Q: What does DFT-r2SCAN give for the (011) surface of Cr2B (Fddd)?
A: The E_surf is 3.09 J/m2.

Task: estimate the r2SCAN+U ΔSCF, scaled to measurement result for BaGd2Si3O10 (No. 11).
Answer: estimated energy of the first Ce³⁺ 4f–5d absorption band 3.74 eV